Simulation summary

compound, symmetry, method, remark, result, experiment
a-SiO2/a-HfO2 heterostructure with a ternary oxide interlayer of 75 cation% Ba and 25 cation% Nb, -, r2SCAN meta-GGA, a learned potential made the glass, threshold voltage shift -1.18 V; additional thickness 3.15 Å; (E − E_crystalline oxide) per cation -1.32 eV, -
HfO(OH)2, P2_1/c, r2SCAN meta-GGA, -, shear modulus G 58 GPa; modulus of elasticity 142 GPa, -
Hf3P(023) slab, Cmcm, r2SCAN meta-GGA, -, surface energy 2.05 J/m², -
"cubic Cs2ZrCl6(110) with a cubic Au(110) overlayer, coincidence cell 2", -, r2SCAN+rVV10, this method failed a lab check: work of separation, ideal work of separation 0.307 J/m², -
cubic BaSnO3(110) with a cubic FeCo(110) overlayer, -, r2SCAN+rVV10, -, shortest film–substrate distance 1.96 Å; interface dipole potential 0.384 eV, -
cubic SrTiO3(100) with a cubic Cs(100) overlayer, -, r2SCAN+rVV10, this method failed a lab check: work of separation, ideal work of separation 0.679 J/m², -
PbTiO3/CaSnO3 on TbScO3(001), -, a dielectric-dependent hybrid with spin–orbit coupling, this method failed a lab check: barrier for electrons, CBO (second layer relative to the first layer) 0.691 eV, -
In0.625Al0.375P/ZnSe0.25Te0.75 on In0.4375Ga0.5625As(110), -, HSE06 with spin–orbit coupling, this method failed a lab check: barrier for electrons, CBO (second layer relative to the first layer) 0.432 eV, -
hexagonal BN(0001) on a cubic ZnTe(110) substrate, -, r2SCAN+rVV10 with HSE06 band edges, -, VBO (film relative to the substrate) -1.21 eV; CBO (film relative to the substrate) 2.27 eV, -
Ru(0001) deposited on Ta2O5(100) (B-type pentoxide type), -, r2SCAN+rVV10, this method failed a lab check: a work of adhesion's change between two substrates, "ideal work of separation 1.38 J/m²; effective work of adhesion min(W_sep, 2γ_metal) 1.38 J/m²; contact angle θ 125 °", -
PtTi/amorphous HfSiO4, -, r2SCAN with HSE06 band edges, a learned potential made the glass; doubtful, hole barrier height 4.75 eV, -
WO3, Pnma, HSE06 hybrid DFT, -, computed Eg^dir 3.60 eV, "WO3 (P21/c): smallest direct gap = 3.5 eV (direct optical gap, photoelectrochemical)"
"cubic Li3Sb(110) with a cubic Mg2Ge(110) overlayer, coincidence cell 2", -, r2SCAN+rVV10, -, ideal work of separation 1.56 J/m²; shortest film–substrate distance 2.67 Å; interface dipole potential 0.0108 eV, -
monoclinic TaSb2(10-1) with a cubic Ir(111) overlayer, -, r2SCAN+rVV10, -, ideal work of separation 2.43 J/m²; shortest film–substrate distance 2.50 Å; contact potential difference Φ(film) − Φ(substrate) 0.739 eV, -
cubic NiSi2(111)/cubic NaH(100) Schottky contact, -, r2SCAN+rVV10 with HSE06 band edges, this method failed a lab check: a barrier's change between two metals on one substrate, electron barrier height 1.34 eV; hole barrier height 3.55 eV, -
"P63/mmc Ta2AlC(0001) on Pmc21 AlGaN2(010) [wurtzite (10-10)], fit 4", -, r2SCAN+rVV10 with HSE06 band edges, this method failed a lab check: a barrier's change between two metals on one substrate, electron barrier height 1.59 eV; hole barrier height 2.80 eV, -
I4/mmm SnF4(001) on F-43m CdS(100), -, r2SCAN+rVV10 with HSE06 band edges, -, VBO (film relative to the substrate) -2.99 eV; CBO (film relative to the substrate) 0.447 eV, -
amorphous Si0.8Al0.2O1.9/4H-SiC interface, -, r2SCAN with hybrid band edges, a learned potential made the glass; this method failed a lab check: barrier for electrons, ΔEc (insulator relative to the semiconductor) 2.55 eV, -
MnTiN2, P4/mmm, r2SCAN meta-GGA, -, volume 9.4 Å^3/atom, -
NbS2/1L BiOCl, -, r2SCAN+rVV10, -, unrelaxed interfacial cleavage energy 0.231 J/m²; height of the monolayer above the substrate surface 3.22 Å; WF of the contact 6.28 eV; vacuum level (VL) shift due to the added sheet -0.0712 eV, -
tetragonal CaWO4(001) on a cubic Cs2SnCl6(100) substrate, -, r2SCAN+rVV10 with HSE06 band edges, -, VBO (film relative to the substrate) -1.25 eV; CBO (film relative to the substrate) 0.415 eV, -
trigonal MgO2H2(0001) with a hexagonal BeO(0001)A overlayer, -, r2SCAN+rVV10, -, ideal work of separation 0.708 J/m²; shortest film–substrate distance 1.72 Å; interface dipole potential 2.53 eV, -
Nb(110) on HfO2(101) (tetragonal zirconia structure), -, r2SCAN+rVV10, this method failed a lab check: a work of adhesion's change between two substrates, "ideal work of separation 2.03 J/m²; effective work of adhesion min(W_sep, 2γ_metal) 2.03 J/m²; contact angle θ 100 °", -
"cubic ZnS(100) with a cubic LaS(100) overlayer, coincidence cell 2", -, r2SCAN+rVV10, this method failed a lab check: work of separation, ideal work of separation 0.949 J/m², -
P21/m HfSe3(001) on Pm-3m Sr3BiN(110), -, r2SCAN+rVV10, -, ideal work of separation 0.882 J/m²; shortest film–substrate distance 3.17 Å; interface dipole potential 2.84 eV, -
Si/Si1−xGex (x = 0.90625) heterostructure grown on Si(110), -, HSE06 with spin–orbit coupling, -, CBO (second layer relative to the first layer) 0.126 eV; VBO (first layer relative to the second layer) -0.985 eV; computed band gap Eg of the first layer 1.12 eV; computed band gap Eg of the second layer 0.263 eV, -
InxGa1−xN (x = 0.25)/GaN heterostructure grown on In0.25Ga0.75N(0001), -, HSE06 with spin–orbit coupling, this method failed a lab check: barrier for holes, VBO (first layer relative to the second layer) 0.0796 eV, -
TiN(001) deposited on SiO2(0001) (quartz structure), -, r2SCAN+rVV10, -, interfacial spacing d 2.95 Å, -
TmNi2RuBe2, Cmmm, DFT-LDA, 4f moments left out, magnetic moment 0.00 Bohr magnetons per atom, -
"cubic ZnS(110) with an orthorhombic SrRuO3(100) overlayer, coincidence cell 2", -, r2SCAN+rVV10, -, shortest film–substrate distance 2.04 Å; interface dipole potential -0.228 eV, -
InSe(0001) (P6_3/mmc) with a cubic Pd(111) overlayer, -, r2SCAN+rVV10, this method failed a lab check: work of separation, ideal work of separation 1.10 J/m², -
cubic CoSb3(110) with a cubic YH2(110) overlayer, -, r2SCAN+rVV10, -, shortest film–substrate distance 1.60 Å, -